Calculated properties

At the LAK on r2SCAN geometries level, an H atom (neighbours Zn at 1.61 Å (which has 3 O), Ga at 1.84 Å (3 O); nearest O at 2.48 and 2.54 Å) at an O vacancy holding one H (charge -1; as H on metal; the missing O was bonded to 1 In, 1 Ga and 1 Zn; nearest metals Ga at 1.5 Å, Zn at 1.9 Å, In at 2.0 Å, Zn at 3.4 Å and Zn at 3.7 Å) in amorphous indium gallium zinc oxide with an atomic ratio of In:Ga:Zn = 2:1:2 (remark: such values missed their lab check, which had only other elements; a learned potential made the glass; it may ionize in a larger cell; metals trap two of the electrons, and in HSE06 such forms are almost never as stable as charge +1) shows a quadrupole coupling C_Q of ²H of 0.064 MHz and a field-gradient asymmetry η of 0.41.
According to RPBE//rev-vdW-DF2, the reaction Rh(hfac)(CO)2* + O* → Rh(CO)2* + CF3C(O)2CHC(CF3)O* on Rh(100) (hfac: hexafluoroacetylacetonate) (remark: only an estimate, as no saddle converged) has an activation barrier from the separately adsorbed reactants of 0.91 eV.